With r²SCAN, we obtain for calcium lanthanum iron oxide (CaLaFeO4) (space group I4mm, no. 107) a volume of 13.0 Å³ per atom.
With r2SCAN+rVV10, we obtain for BiIrSe (space group Pmn21) a volume of 21.9 Å³ per atom.
With r²SCAN, we obtain for Na2ThGe2O7 (space group P-1, no. 2) a volume of 15.2 Å³ per atom.
Calculations on cesium thallium cadmium telluride (CsTlCd3Te4) (space group Ima2, no. 46) with r2SCAN+rVV10 yield a volume of 36.0 Å³ per atom.